- Ta4AlC2As (P-6m2): DFT (r2SCAN) density 12.35 g/cm^3, ⟨dNN⟩ 2.332 angstrom, cell parameter a 3.208 angstrom, length of lattice vector c 12.82 angstrom, mean distance between the aluminum site and the 12 closest atoms 3.030 angstrom
- RbScO2 (P4/nmm), pressure: 3 GPa: DFT (r2SCAN) density 4.011 g/cm^3, ⟨dNN⟩ 2.153 angstrom, minimum distance from Sc to any other atom 1.845 angstrom
- In2Ga3BSb6 (Pmm2): DFT (r2SCAN) density 5.654 g/cm^3, ⟨dNN⟩ 2.633 angstrom, cell parameter a 4.308 angstrom, unit-cell edge length b 4.308 angstrom, length of lattice vector c 18.68 angstrom, mean distance between the antimony site and the 4 closest atoms 2.662 angstrom
- MgPd3Ni2 (P-3m1): DFT (r2SCAN) density 9.277 g/cm^3, ⟨dNN⟩ 2.575 angstrom, cell parameter a 4.268 angstrom, length of lattice vector c 5.231 angstrom, mean distance between the nickel site and the 8 closest atoms 2.610 angstrom
- TaIr (Cmmm): DFT-PBEsol density 19.68 g/cm^3, ⟨dNN⟩ 2.746 angstrom, cell parameter a 6.609 angstrom, unit-cell edge length b 6.698 angstrom, length of lattice vector c 2.845 angstrom, mean distance between the tantalum site and the 11 closest atoms 2.791 angstrom
- Hg6Se4TeS (Cm): DFT-PBEsol density 7.981 g/cm^3, ⟨dNN⟩ 2.624 angstrom, cell parameter a 22.57 angstrom, unit-cell edge length b 4.355 angstrom, length of lattice vector c 7.529 angstrom, β (conventional cell) 109.3 degrees
- NbVPd8 (Cmmm): DFT (r2SCAN) density 11.04 g/cm^3, ⟨dNN⟩ 2.732 angstrom, cell parameter a 3.899 angstrom, unit-cell edge length b 19.77 angstrom, length of lattice vector c 3.883 angstrom, mean distance between the palladium site and the 12 closest atoms 2.776 angstrom
- TiSi4C5 (Imm2): DFT (r2SCAN) density 3.364 g/cm^3, ⟨dNN⟩ 1.897 angstrom, cell parameter a 3.115 angstrom, unit-cell edge length b 15.78 angstrom, length of lattice vector c 4.423 angstrom, mean distance between the titanium site and the 4 closest atoms 2.025 angstrom
- Hf3Zn2CdGa6 (C2/m): DFT (r2SCAN) density 9.872 g/cm^3, ⟨dNN⟩ 2.830 angstrom, cell parameter a 9.844 angstrom, unit-cell edge length b 5.817 angstrom, length of lattice vector c 7.036 angstrom, β (conventional cell) 91.77 degrees
- Li2MgHgBi2 (P-4m2): DFT (r2SCAN) density 6.844 g/cm^3, ⟨dNN⟩ 2.948 angstrom, cell parameter a 4.845 angstrom, length of lattice vector c 6.789 angstrom, mean distance between the bismuth site and the 8 closest atoms 2.958 angstrom
- Sc4S3O4 (Amm2): DFT (r2SCAN) density 3.628 g/cm^3, ⟨dNN⟩ 2.147 angstrom, cell parameter a 7.817 angstrom, unit-cell edge length b 3.515 angstrom, length of lattice vector c 11.33 angstrom, mean distance between the scandium site and the 4 closest atoms 2.101 angstrom
- Na2AcLaSe4 (P2/m): DFT (r2SCAN) density 5.100 g/cm^3, ⟨dNN⟩ 3.065 angstrom, cell parameter a 7.398 angstrom, unit-cell edge length b 4.439 angstrom, length of lattice vector c 7.692 angstrom, β (conventional cell) 110.3 degrees
- Mg2HgP2 (P3m1): DFT (r2SCAN) density 5.181 g/cm^3, ⟨dNN⟩ 2.628 angstrom, cell parameter a 4.143 angstrom, length of lattice vector c 6.708 angstrom, mean distance between the mercury site and the 7 closest atoms 2.780 angstrom
- Lu4Ir2AgAuC2 (I4/mmm): DFT (r2SCAN) density 13.01 g/cm^3, ⟨dNN⟩ 2.355 angstrom, cell parameter a 6.857 angstrom, length of lattice vector c 7.673 angstrom, mean distance between the lutetium site and the 2 closest atoms 2.424 angstrom
- Ti3CuN2 (P6_3/mmc): DFT (r2SCAN) density 5.688 g/cm^3, ⟨dNN⟩ 2.172 angstrom, cell parameter a 2.998 angstrom, length of lattice vector c 17.64 angstrom, mean distance between the copper site and the 12 closest atoms 2.842 angstrom
- AgGaPH (P3m1): DFT (r2SCAN) density 5.420 g/cm^3, ⟨dNN⟩ 2.006 angstrom, cell parameter a 3.713 angstrom, length of lattice vector c 5.376 angstrom, mean distance between the silver site and the 3 closest atoms 2.356 angstrom
- ZrAu4Zn3 (P4/mmm): DFT (r2SCAN) density 13.26 g/cm^3, ⟨dNN⟩ 2.769 angstrom, cell parameter a 4.427 angstrom, length of lattice vector c 6.870 angstrom, mean distance between the zirconium site and the 8 closest atoms 2.872 angstrom
- Ba2AuBi (Fm-3m): DFT (r2SCAN) density 7.757 g/cm^3, ⟨dNN⟩ 3.617 angstrom, cell parameter a 8.353 angstrom, mean distance between the bismuth site and the 8 closest atoms 3.617 angstrom
- Pb2Si (P3m1): DFT (r2SCAN) density 7.266 g/cm^3, ⟨dNN⟩ 2.737 angstrom, cell parameter a 4.521 angstrom, length of lattice vector c 11.43 angstrom, mean distance between the lead site and the 4 closest atoms 2.842 angstrom
- ScSi2NbO8 (I-4m2): DFT (r2SCAN) density 4.293 g/cm^3, ⟨dNN⟩ 1.697 angstrom, cell parameter a 6.491 angstrom, length of lattice vector c 5.913 angstrom, mean distance between the scandium site and the 8 closest atoms 2.194 angstrom
- Ca2CN2Cl2 (C2/m): DFT (r2SCAN) density 2.472 g/cm^3, ⟨dNN⟩ 2.047 angstrom, cell parameter a 9.368 angstrom, unit-cell edge length b 3.989 angstrom, length of lattice vector c 6.941 angstrom, β (conventional cell) 98.25 degrees
- Ru3Rh2Ag (P3m1): DFT (r2SCAN) density 12.06 g/cm^3, ⟨dNN⟩ 2.643 angstrom, cell parameter a 2.698 angstrom, length of lattice vector c 13.47 angstrom, mean distance between the rhodium site and the 12 closest atoms 2.711 angstrom
- Li2SrGeS4 (I-42m): hybrid DFT (HSE06) density 2.987 g/cm^3, ⟨dNN⟩ 2.384 angstrom, cell parameter a 6.542 angstrom, length of lattice vector c 7.857 angstrom, mean distance between the strontium site and the 8 closest atoms 3.153 angstrom; vs measured: density = 3.027 g/cm³ (tetragonal, X-ray density), a = 6.542, c = 7.751 Å (tetragonal)
- ScPt2Cd (I-4m2): DFT (r2SCAN) density 13.35 g/cm^3, ⟨dNN⟩ 2.783 angstrom, cell parameter a 3.935 angstrom, length of lattice vector c 8.795 angstrom, mean distance between the cadmium site and the 12 closest atoms 2.895 angstrom
- TaW2Si6 (C222): DFT (r2SCAN) density 9.683 g/cm^3, ⟨dNN⟩ 2.545 angstrom, cell parameter a 4.676 angstrom, unit-cell edge length b 8.043 angstrom, length of lattice vector c 6.539 angstrom, mean distance between the tungsten site and the 10 closest atoms 2.641 angstrom
- Mg3HgS3Te (Pmm2): DFT (r2SCAN) density 4.014 g/cm^3, ⟨dNN⟩ 2.519 angstrom, cell parameter a 4.221 angstrom, unit-cell edge length b 4.229 angstrom, length of lattice vector c 11.53 angstrom, mean distance between the magnesium site and the 4 closest atoms 2.521 angstrom
- AuIn2 (Fm-3m), +0.5% biaxial strain in the (110) plane: DFT (r2SCAN) density 9.934 g/cm^3, ⟨dNN⟩ 2.846 angstrom, minimum first-shell coordination distance d_min of In 2.846 angstrom, longest In bond length in the first coordination shell 2.855 angstrom, strain component in the direction normal to (110) -0.652 %; vs measured: unstrained AuIn2 (Fm-3m): density = 10.3 g/cm³
- CaZnSi (C2/m): DFT (r2SCAN) density 3.768 g/cm^3, ⟨dNN⟩ 2.667 angstrom, cell parameter a 10.34 angstrom, unit-cell edge length b 4.345 angstrom, length of lattice vector c 7.231 angstrom, β (conventional cell) 133.6 degrees
- ordered Pb2Ge1.5Si1.5 (Imm2): DFT (r2SCAN) density 6.543 g/cm^3, ⟨dNN⟩ 2.599 angstrom, cell parameter a 4.204 angstrom, unit-cell edge length b 4.343 angstrom, length of lattice vector c 31.44 angstrom, mean distance between the lead site and the 4 closest atoms 2.762 angstrom
- Sc3Zr (P4/mmm): DFT (r2SCAN) density 3.847 g/cm^3, ⟨dNN⟩ 3.207 angstrom, cell parameter a 3.244 angstrom, length of lattice vector c 9.272 angstrom, mean distance between the scandium site and the 12 closest atoms 3.271 angstrom
- GaTiO (P4/nmm): DFT (r2SCAN) density 5.269 g/cm^3, ⟨dNN⟩ 1.826 angstrom, cell parameter a 3.683 angstrom, length of lattice vector c 6.207 angstrom, mean distance between the gallium site and the 5 closest atoms 2.499 angstrom
- NbRh2 (Fd-3m): DFT (r2SCAN) density 10.71 g/cm^3, ⟨dNN⟩ 2.685 angstrom, cell parameter a 7.182 angstrom, mean distance between the rhodium site and the 6 closest atoms 2.539 angstrom